DFT results

When a C–vacancy defect pair (CO–VO) in ZrHfO4 (space group Pc, monoclinic) (polar orthorhombic phase, Hf and Zr in alternate (001) planes, charge +3, spin 1/2, on the O site with 1 Hf and 2 Zr at a mean 2.11 Å and the O site with 2 Hf and 1 Zr at a mean 2.11 Å, about C1 symmetry, nucleus: Zr with 7 O at 2.09 to 2.29 Å, 3.18 Å from the atom with the most spin) is calculated with PBEsol on HSE06 geometries, the quadrupole coupling eQVzz/h of ⁹¹Zr is 23.0 MHz and the net spin on the atom (in its Voronoi cell) is 0.013 electrons. We ran DD-PBE0 on HSE06 geometries on a Si substitutional on Zr (SiZr) in monoclinic ZrO2 (space group P2_1/c, monoclinic) (charge +1, spin 1/2, about C1 symmetry, nucleus: Zr with 7 O at 2.08 to 2.19 Å, 2.08 Å from the atom with the most spin) and found that its quadrupole coupling eQVzz/h of ⁹¹Zr is -39.2 MHz and its net spin on the atom (in its Voronoi cell) is -0.019 electrons. When a vacancy of Si in ZrSiO4 (space group I41/amd) (charge -1, spin 1/2, about C1 symmetry, nucleus: Zr with 8 O at 2.10 to 2.28 Å, 3.1 Å from the atom with the most spin) is calculated with PBEsol on HSE06 geometries (remark: the state is in doubt), the quadrupole coupling eQVzz/h of ⁹¹Zr is -14.4 MHz and the net spin on the atom (in its Voronoi cell) is 0.007 electrons.